{"compound": "ordered Lu3Al0.5Ga0.5O6", "space_group": "R-3, No. 148", "method": "DFT (PBEsol)", "formation energy per atom [eV/atom]": -3.33}
{"compound": "Ga2Al2N3Sb", "space_group": "Pm, No. 6", "system": "neutral Sb-on-Ga antisite defect (Sb_Ga) (next to 1 N), vs. pure elements, 32 atoms/cell", "method": "DFT (PBEsol)", "E_f [eV]": 0.74}
{"compound": "NaZnSb (sodium zinc antimonide)", "system": "slab model of the (100) surface, thickness t ≈ 11 Å", "method": "DFT (PBEsol)", "calculated E_gap [eV]": 0.00}
{"compound": "In3NAsSb", "space_group": "Cm, No. 8", "method": "PET-MAD-S 1.6 (machine-learned potential)", "transverse wave speed c_T in a polycrystalline solid [km s⁻¹]": 2.058, "θ_D^el [K]": 234.0}